First-principles data

Formula	Method	Remark	Result
the Σ79 (10 7 3)[-111] symmetric tilt grain boundary in bcc Mo	r²SCAN	this method missed its lab check	grain boundary energy 2.103 J/m²; excess volume per area 0.26 Å
Σ5 (001) twist grain boundary in bcc W	r²SCAN	this method missed its lab check	grain boundary energy 3.017 J/m²; excess volume per area 0.27 Å
Σ43 (335)[1-10] symmetric tilt grain boundary in fcc Cu	GGA-PBEsol	the same calculation in r2SCAN missed its lab check; may depend on the cell's size	grain boundary energy 0.719 J/m²